[PBEsol] Rh3Ir3Sc2B4 (P2/m), Co replacing Rh (site 1 of 3), 1 out of 6: substitution energy = 0.27 eV
[PET-MAD-S 1.6 (machine-learned potential)] Sn3Pb3S4Se2 (P-1), Au replacing Sn (next to 3 S and 3 Se), 1 out of 9: substitution energy = 0.74 eV
[r2SCAN+SOC] Pt5Zr3 (P4/mmm), Ta replacing Zr (14-fold site), 1 out of 12 (remark: doubtful: it includes the strain energy of another functional's geometry): substitution energy = 1.00 eV
[r2SCAN+D3(BJ)] AlGa7N5P3 (P3m1), O replacing N (site 5 of 5), 1 out of 15: substitution energy = -1.15 eV